Computed values

crystal, symmetry, functional, result
Ba2LaBiO6, P21/c, DFT-r2SCAN, principal EFG component Vzz at the Ba site -7.36 ×10²¹ V/m²; EFG asymmetry parameter η at the Ba site 0.16; unsigned quadrupole coupling constant (QCC) of Ba 42.0 MHz; Ba NQR frequency ν_NQR (highest line) 21.1 MHz; principal EFG component Vzz at the La site -2.53 ×10²¹ V/m²; EFG asymmetry parameter η at the La site 0.79
YBe3As3, R-3, DFT-r2SCAN, principal EFG component Vzz at the As site 2.94 ×10²¹ V/m²; EFG asymmetry parameter η at the As site 0.94; unsigned quadrupole coupling constant (QCC) of As 22.1 MHz; As NQR frequency ν_NQR (highest line) 12.6 MHz
K3Ag3As2, R-3m, r2SCAN+rVV10, principal EFG component Vzz at the Ag site -18.8 ×10²¹ V/m²; EFG asymmetry parameter η at the Ag site 0.20; principal EFG component Vzz at the As site 4.01 ×10²¹ V/m²; EFG asymmetry parameter η at the As site 0.00; unsigned quadrupole coupling constant (QCC) of As 30.2 MHz; As NQR frequency ν_NQR (highest line) 15.1 MHz
DyNiZn, P-62m, DFT-r2SCAN, principal EFG component Vzz at the Zn site 1.60 ×10²¹ V/m²; EFG asymmetry parameter η at the Zn site 0.95; unsigned quadrupole coupling constant (QCC) of Zn 4.71 MHz; Zn NQR frequency ν_NQR (highest line) 1.26 MHz
Cu3V2O8, P21/c, DFT-r2SCAN, principal EFG component Vzz at the V site -1.65 ×10²¹ V/m²; EFG asymmetry parameter η at the V site 0.76; unsigned quadrupole coupling constant (QCC) of V 2.08 MHz; V NQR frequency ν_NQR (highest line) 0.419 MHz
MgZr4Pd, P4/mmm, DFT-r2SCAN, principal EFG component Vzz at the Mg site -0.16 ×10²¹ V/m²; EFG asymmetry parameter η at the Mg site 0.00; unsigned quadrupole coupling constant (QCC) of Mg 0.774 MHz; Mg NQR frequency ν_NQR (highest line) 0.232 MHz; principal EFG component Vzz at the Pd site -7.30 ×10²¹ V/m²; EFG asymmetry parameter η at the Pd site 0.00
Tl4GeSiSe6, P1, r2SCAN+rVV10, principal EFG component Vzz at the Ge site -6.13 ×10²¹ V/m²; EFG asymmetry parameter η at the Ge site 0.77; unsigned quadrupole coupling constant (QCC) of Ge 29.1 MHz; Ge NQR frequency ν_NQR (highest line) 4.60 MHz; principal EFG component Vzz at the Si site -2.11 ×10²¹ V/m²; EFG asymmetry parameter η at the Si site 0.90
TlPbGeTe3, P21/m, r2SCAN+rVV10, principal EFG component Vzz at the Tl site 14.1 ×10²¹ V/m²; EFG asymmetry parameter η at the Tl site 0.27; principal EFG component Vzz at the Pb site -13.0 ×10²¹ V/m²; EFG asymmetry parameter η at the Pb site 0.20; principal EFG component Vzz at the Ge site -6.73 ×10²¹ V/m²; EFG asymmetry parameter η at the Ge site 0.24